DFT (r2SCAN) gives Zn2Ru3Si [Cmmm, #65] (remark: without LO-TO splitting) a highest phonon wavenumber at q = 0 (without LO–TO splitting) of 382 1/cm. PET-OMat-S (machine-learned potential) predicts that Al2Ga3N3P2 [R3m, #160] has a volume per atom of 15 Å3/atom. DFT-PBEsol gives SrBa3Cl4Br4 [I4mm, #107] a total (electronic + ionic) dielectric constant of 8. hybrid DFT (HSE06) predicts that SnPd2Rh [P4/mmm, #123] has a volume per atom of 16 Å3/atom.